First-principles data

Compound, Symmetry, System, Theory, Result
(0 1 0)-oriented Pb3SSeTe surface, "P2_1/m, monoclinic", 8.7 Å film, HSE06 hybrid DFT, average distance from each atom to its closest neighbor 2.770 angstrom; extent of the slab's atomic coordinates along the surface normal 6.974 angstrom; minimum atomic pair distance r_min 2.603 angstrom
Pt-Au compound Pt3Au2, -, "(0001) film, about 12 Å thick ({111} on the underlying cubic axes), with Pd for the outermost Pt", DFT (PBEsol), average distance from each atom to its closest neighbor 2.796 angstrom; nearest-neighbour separation between a substitutional atom and the host film 2.804 angstrom
V7Rh, I4/mmm, "(100) surface, 4.2 Å film", r2SCAN meta-GGA, average distance from each atom to its closest neighbor 2.400 angstrom; extent of the slab's atomic coordinates along the surface normal 2.113 angstrom; minimum atomic pair distance r_min 2.361 angstrom
TiNb, P4/mmm, "(110) surface, 12.1 Å film", r2SCAN meta-GGA, average distance from each atom to its closest neighbor 2.761 angstrom; extent of the slab's atomic coordinates along the surface normal 9.782 angstrom; minimum atomic pair distance r_min 2.713 angstrom
CdO (cadmium oxide), "P6_3/m, hexagonal", "(10-10) slab, 4.9 Å film", r2SCAN meta-GGA, average distance from each atom to its closest neighbor 2.060 angstrom; extent of the slab's atomic coordinates along the surface normal 2.573 angstrom; minimum atomic pair distance r_min 2.055 angstrom
(10-10)-oriented Fe6Ge2P surface, "P-62m, hexagonal", 16.4 Å film, r2SCAN meta-GGA, average distance from each atom to its closest neighbor 2.340 angstrom; extent of the slab's atomic coordinates along the surface normal 15.31 angstrom; minimum atomic pair distance r_min 2.205 angstrom
calcium aluminum silicide CaAlSi, "I4_1md, tetragonal", "(1 0 0) slab, 8.4 Å film", DFT (PBEsol), average distance from each atom to its closest neighbor 2.651 angstrom; extent of the slab's atomic coordinates along the surface normal 6.920 angstrom; minimum atomic pair distance r_min 2.409 angstrom
KBaSb, F-43m, "(110) surface, 17.3 Å film", HSE06 hybrid DFT, average distance from each atom to its closest neighbor 3.501 angstrom; extent of the slab's atomic coordinates along the surface normal 15.09 angstrom; minimum atomic pair distance r_min 3.409 angstrom
gold gallium germanide Au5Ga2Ge2, "C2/m, monoclinic", "(1 0 0) slab, 10.7 Å film", r2SCAN meta-GGA, average distance from each atom to its closest neighbor 2.551 angstrom; extent of the slab's atomic coordinates along the surface normal 8.771 angstrom; minimum atomic pair distance r_min 2.510 angstrom
ScHfZn2, P4/mmm, "(110) surface, 4.6 Å film", r2SCAN meta-GGA, average distance from each atom to its closest neighbor 2.757 angstrom; extent of the slab's atomic coordinates along the surface normal 2.929 angstrom; minimum atomic pair distance r_min 2.740 angstrom
(11-20)-oriented In2GeSTe2 surface, "P3m1, trigonal", 4.1 Å film, DFT (PBEsol), average distance from each atom to its closest neighbor 2.682 angstrom; extent of the slab's atomic coordinates along the surface normal 2.975 angstrom; minimum atomic pair distance r_min 2.455 angstrom
Rb-Ba-Hg-Bi compound RbBaHgBi, "F-43m, cubic", "(1 1 0) slab, 11.9 Å film", HSE06 hybrid DFT, average distance from each atom to its closest neighbor 3.576 angstrom; extent of the slab's atomic coordinates along the surface normal 10.26 angstrom; minimum atomic pair distance r_min 3.414 angstrom